Computed values

formula & case & functional & remark & result \\
\hline
diamond cubic Si & defect pair of bismuth at a substitutional site and antimony at a substitutional site, net magnetization 1 μB (q = +1), 0 μB (q = 0) & r²SCAN & it has rearranged away from the named sites; the pair isn't bound at some charges; such values missed their lab check & ΔE$_{rel}$ at q = +1, initial geometry q = 0 0.38 eV \\
wurtzite AlN & defect pair of gallium replacing aluminum and a vacancy on the nitrogen sublattice, net magnetization 0 μB (q = +1), 1 μB (q = 0) & r²SCAN & such values missed their lab check & ΔE$_{rel}$ at q = +1, initial geometry q = 0 0.84 eV; Huang-Rhys parameter for charge state +1, from the relaxed geometry of charge state 0 19; effective mode energy in charge state +1, one-dimensional +1/0 configuration coordinate 38 meV; ΔE$_{rel}$ at q = 0, initial geometry q = +1 0.84 eV; Huang-Rhys parameter for charge state 0, from the relaxed geometry of charge state +1 18; effective mode energy in charge state 0, one-dimensional +1/0 configuration coordinate 40 meV \\